At the r2SCAN+U level, CaNi2Cl6 (space group Fddd, orthorhombic) shows a mean atomic volume of 22.4 Å3/atom.
At the r2SCAN+U level, calcium metavanadate (space group C2/m, monoclinic) shows a calculated density of 3.10 g/cm³ and a signed distance to the hull of all other phases (positive above) of -15 meV per atom.